{"formula": "rhombohedral Zr2CrCo3", "sg": "R-3m, no. 166", "xc": "r2SCAN", "formation enthalpy [eV/atom]": -0.1}
{"formula": "orthorhombic BaAg3In2", "sg": "Cmcm, no. 63", "xc": "r2SCAN", "imaginary dielectric function ε2 (interband only) at 3 eV": 9.2, "imaginary dielectric function ε2 (interband only) at 5 eV": 4.2}
{"formula": "trigonal RaZnPH", "sg": "P3m1, no. 156", "xc": "r2SCAN", "zz component of the Ra electric-field-gradient tensor in its principal axis system [×10²¹ V/m²]": 2.82, "Ra-site field-gradient asymmetry parameter": 0.00, "zz component of the Zn electric-field-gradient tensor in its principal axis system [×10²¹ V/m²]": -0.63, "Zn-site field-gradient asymmetry parameter": 0.00, "Zn quadrupolar coupling constant CQ (absolute value) [MHz]": 1.84, "position of the highest-frequency peak in the zinc NQR spectrum [MHz]": 0.553}
{"formula": "Tl3La3NpS8", "sg": "R-3m", "xc": "HSE06", "calculated minimum direct band gap [eV]": 2.17}
{"formula": "orthorhombic Sr2P2O7 (strontium pyrophosphate)", "sg": "Pnma, no. 62", "xc": "r2SCAN", "average Bader charge of Sr [e]": 1.70, "average Bader charge of P [e]": 3.87, "average Bader charge of O [e]": -1.59}
{"formula": "MgFeGe", "sg": "P4/nmm", "xc": "r2SCAN", "zz component of the Mg electric-field-gradient tensor in its principal axis system [×10²¹ V/m²]": -1.04, "Mg-site field-gradient asymmetry parameter": 0.00, "Mg quadrupolar coupling constant CQ (absolute value) [MHz]": 4.99, "position of the highest-frequency peak in the magnesium NQR spectrum [MHz]": 1.50, "zz component of the Fe electric-field-gradient tensor in its principal axis system [×10²¹ V/m²]": 0.60, "Fe-site field-gradient asymmetry parameter": 0.00}
{"formula": "orthorhombic Cs5TaS4Br2", "sg": "Amm2, no. 38", "xc": "r²SCAN+rVV10 shifted to the HSE06 gap", "direct absorption onset at α = 1 μm⁻¹ [eV]": 4.08, "calculated onset energy in excess of the band gap Eg [eV]": 0.10, "direct absorption onset at α = 10 μm⁻¹ [eV]": 4.17, "direct absorption coefficient at 589 nm [per μm]": 0.00, "η_max of an ideal 0.5 μm thick solar cell (direct transitions only) [%]": 0.0}
{"formula": "AuSn2As", "sg": "R-3m", "xc": "r2SCAN", "zz component of the Sn electric-field-gradient tensor in its principal axis system [×10²¹ V/m²]": -2.13, "Sn-site field-gradient asymmetry parameter": 0.00, "zz component of the As electric-field-gradient tensor in its principal axis system [×10²¹ V/m²]": 0.81, "As-site field-gradient asymmetry parameter": 0.00, "As quadrupolar coupling constant CQ (absolute value) [MHz]": 6.12, "position of the highest-frequency peak in the arsenic NQR spectrum [MHz]": 3.06}
{"formula": "tetragonal ScNi2Cu4", "sg": "I4/mmm, no. 139", "xc": "r2SCAN", "imaginary dielectric function ε2 (interband only) at 0.5 eV": 108, "imaginary dielectric function ε2 (interband only) at 0.75 eV": 84, "imaginary dielectric function ε2 (interband only) at 1 eV": 49, "imaginary dielectric function ε2 (interband only) at 1.25 eV": 28, "imaginary dielectric function ε2 (interband only) at 1.5 eV": 19, "imaginary dielectric function ε2 (interband only) at 2 eV": 18}
{"formula": "monoclinic BaGaAlO4", "sg": "C2, no. 5", "xc": "r2SCAN", "Ga quadrupolar coupling constant CQ (absolute value) [MHz]": 13.4, "position of the highest-frequency peak in the gallium NQR spectrum [MHz]": 7.36, "zz component of the Al electric-field-gradient tensor in its principal axis system [×10²¹ V/m²]": 0.80, "Al-site field-gradient asymmetry parameter": 0.19, "Al quadrupolar coupling constant CQ (absolute value) [MHz]": 2.84, "position of the highest-frequency peak in the aluminum NQR spectrum [MHz]": 0.847}
{"formula": "tetragonal Rh3Ga2Al", "sg": "P4/mmm, no. 123", "xc": "r2SCAN", "3p-projected electron count per Al site in the occupied bands": 2.0, "DOS-weighted average of E − EF over occupied Al 3p states [eV]": -4.94}
{"formula": "YSc3Ag2", "sg": "Pmc21", "xc": "r2SCAN", "4d-projected electron count per Y site in the occupied bands": 2.2, "DOS-weighted average of E − EF over occupied Y 4d states [eV]": -1.36, "3d-projected electron count per Sc site in the occupied bands": 1.8, "DOS-weighted average of E − EF over occupied Sc 3d states [eV]": -1.13, "4d-projected electron count per Ag site in the occupied bands": 9.7, "DOS-weighted average of E − EF over occupied Ag 4d states [eV]": -5.42}